amorphous InGaZnO4 (a-InGaZnO4), In atom (neighbours O at 2.08, 2.14, 2.21 and 2.30 Å; H at 1.73 Å; nearest metal Zn at 3.23 Å; 1.73 Å from the defect) at interstitial H (charge -1; as H on metal; nearest metals In at 1.7 Å, Ga at 1.9 Å, Ga at 2.9 Å, In at 3.4 Å and In at 3.5 Å); r2SCAN ΔSCF (remark: not checked against measurements; a learned potential made the glass; usually not the lowest form at this charge; without the cell's charged background, about 0.2 eV higher per unit of positive charge); In 3d chemical shift in binding energy, referenced to the average of all In sites in the defect-free film 0.13 eV